* α-quartz SiO2(10-10) with 7.6 vicinal silanols per nm², etch step (*O)SiF3 + HF(g) → *OH + SiF4(g) (HF breaking the last Si-O back bond, with a neighbouring group of the surface as the proton's relay; once the site has reacted with 2 HF), 1.31 nm² cell: r2SCAN+rVV10 (remark: other bonds change too) E_HOMO of the reacted slab (E_vac = 0, any gas product removed) -8.09 eV, lowest unoccupied eigenvalue of the reacted slab, referenced to the vacuum level, with no gas-phase products present -1.83 eV, shift in the out-of-plane dipole per cell relative to the pre-step surface (positive toward vacuum, after reaction and loss of any volatile product) 0.28 e Å
* H-terminated Si(001)-(2×1), reaction GeH3SiH3(g) + H* → SiH3* + GeH4(g) (exchange with a surface group; the molecule's Si atom gives one of its own H atoms to the leaving group, and takes the surface's) at a surface Si atom, 2.36 nm² supercell: r2SCAN+rVV10 (remark: its k-points omit Γ, so the gap may be too wide) energy of the slab's highest occupied state with respect to vacuum prior to reaction -5.38 eV, lowest unoccupied energy level of the starting slab with respect to vacuum -3.40 eV, vacuum-referenced highest occupied level of the reacted slab once any volatile product has desorbed -5.38 eV